Computed values

We ran DFT (r2SCAN) on trigonal BiCaO6Ru [P-31c] and found that its mean atomic spin moment of ruthenium including its induced spin density is 2.74 μ_B.
We ran DFT (r2SCAN) on orthorhombic AuCa4 [Fdd2] and found that its product of resistivity and electron mean free path along the least favourable axis is 27.7 ×10⁻¹⁶ Ω m².